[r²SCAN+SOC] CuPt2Y in I4/mmm, (100) surface, 6.1 Å slab: surface energy γ = 1.6 J m⁻²
[SCAN+rVV10] ZrMoN in P4/nmm, (100) surface, 4.8 Å film (remark: doubtful: it includes the strain energy of another functional's geometry): surface energy γ = 3.4 J m⁻²
[r²SCAN+SOC] GaIn3Sc2N6 in C2/m, (100) surface, 14.4 Å slab (remark: doubtful: it includes the strain energy of another functional's geometry): surface energy γ = 2.0 J m⁻²
[r2SCAN] RhNbTaTi in P4mm, (110) surface, 6.7 Å slab: surface energy γ = 2.4 J m⁻²
[GAM] Cd2ZnTe3 in C2, (100) surface, 13.5 Å film (remark: doubtful: it includes the strain energy of another functional's geometry): surface energy γ = 0.2 J m⁻²
[HSE06] Ti7HfN4 in Imm2, (010) surface, 6.9 Å slab (remark: doubtful: it includes the strain energy of another functional's geometry): surface energy γ = 2.5 J m⁻²
[r2SCAN] MgCa4 in I4/m, (110) surface, 13.6 Å slab: surface energy γ = 0.5 J m⁻²
[HSE06] In2NiPd in Fm-3m, (110) surface, 6.8 Å slab (remark: doubtful: it includes the strain energy of another functional's geometry): surface energy γ = 1.0 J m⁻²